First-principles data

- Mg3Y2Cu (R-3m), Co substituting for Cu, 1 in 4: HSE06 density of states within about 0.4 eV of the Fermi energy 0.668 states/eV per atom